Simulation summary

[In(C2H7NO)(H2O)4]3+ in water, octahedral, singlet, ligand bound by 1 alcohol OH and 1 amine N, protonated at coordinated alcohol O; ligand, in any protonation state: ethanolamine | B3LYP-D4/C-PCM with 12 explicit outer waters (remark: a structure keeps a stray imaginary mode) | mean bond length from In to the ligand's amine N 2.231 Å | mean bond length from In to the ligand's alcohol OH 2.268 Å | mean bond length from In to water 2.195 Å | number of hydrogen bonds donated to the outer waters 10 | number of hydrogen bonds accepted from the outer waters 1